DFT results

Crystal  Symmetry  System  Theory  Computed widest gap near the Fermi level [eV]  Computed gap between filled and empty levels [eV]
CrYO4F  C2/m  S(O) (site 1 of 3), 1 in 16  hybrid DFT (HSE06)  2.771  2.771